Simulation summary

r2SCAN gives a Zn atom (bonded to 3 O and 1 H; to 4 O without the defect; 1.78 Å from the defect) at an O vacancy holding two H (charge 0; as two H on metals; the missing O was bonded to 2 In, 1 Ga and 1 Zn; nearest metals Ga at 1.7 Å, Zn at 2.1 Å, In at 2.5 Å, In at 2.8 Å and Ga at 2.9 Å) in low-density a-InGaZnO4 (ρ = 5.53 g/cm³) (remark: not checked against measurements; a learned potential made the glass; with the core hole its sign may differ) an initial-state Zn 1s core-level binding energy shift relative to the Zn average in the defect-free film of 0.62 eV and a Zn 1s BE shift (initial state only, same atom, defective minus pristine) of 0.59 eV.